First-principles data

Ta3HfC2 in P-3m1, trigonal, Hf-site Na (Na_Hf), x_Na = 16.7% by SCAN+rVV10 -> density of states within about 0.4 eV of the Fermi level 0.463 states/eV per atom
Ga5Ti2 in P4/mbm, tetragonal, (100) face, film thickness 18.1 Å by r2SCAN meta-GGA -> mean distance to the nearest neighbour 2.671 Å, distance between the film's outermost nuclei 17.23 Å, shortest distance between two atoms 2.470 Å
TiNbO4 in Pmma, (100) surface, 3.9 Å film by r2SCAN+D3(BJ) -> net magnetic moment 0.17 μB/atom
TaHfSi in I4/mmm, tetragonal, (001) face, film thickness 7.2 Å by HSE06 hybrid DFT -> work function 3.24 eV
InTi2N MAX phase, In-site Be (Be_In), site fraction 1/8 by MACE-MPA-0 (machine-learned potential) -> substitution energy 0.96 eV
Te2Se in P63mc, hexagonal by rVV10 (remark: doubtful: the gap is so narrow that the bands may be inverted) -> mean electron effective mass 0.08 m_e
HgCd2Se2Te in Imm2, orthorhombic by mBEEF -> hole mass (harmonic mean over directions) 0.106 m_e
La4PdAg3 in P4/mmm, (110) surface, 7.9 Å film by GGA-PBEsol -> density of states within about 0.2 eV of the Fermi level 1.158 states/eV per atom
ScGaAl in P-6m2, Ta substituting for Sc, 1 in 12 by SOGGA -> density of states within about 0.4 eV of the Fermi level 0.358 states/eV per atom
Al6NiTa in C2, monoclinic by r2SCAN meta-GGA -> mean distance from Ta to its 12 nearest neighbours 2.804 Å
Cd3Ga2HfO8 in P1, Ag substituting for Cd (site 3 of 3), 1 in 6 by SevenNet-l3i5+D3(BJ) (machine-learned potential) -> substitution energy 2.41 eV
Ni8PtFe6Mn in I4mm, tetragonal by GGA-PBEsol -> density of states within about 0.4 eV of the Fermi level 0.991 states/eV per atom, spin polarisation near the Fermi level -16.48 %, largest spin moment on one atom 2.932 μB
Ir3Mg in I4/mmm, tetragonal, neutral vacancy on the Mg sublattice (V_Mg), Ir-rich limit, 32-atom supercell by HSE06 hybrid DFT (remark: doubtful: it includes the strain energy of another functional's geometry) -> formation energy 2.43 eV
Bi4Y5Se in I4/m, tetragonal, neutral vacancy on the Y sublattice (V_Y) (next to 5 Bi and 1 Se), 30-site supercell, all Δμ = 0 relative to the elemental phases by GGA-PBEsol -> formation energy 2.92 eV
CoIrTiGe in I-4m2, tetragonal, (100) face, film thickness 7.7 Å by r2SCAN meta-GGA -> work function 4.37 eV
CoMgK2H6 in P-3m1, trigonal by r2SCAN meta-GGA -> density of states within about 0.2 eV of the Fermi level 0.298 states/eV per atom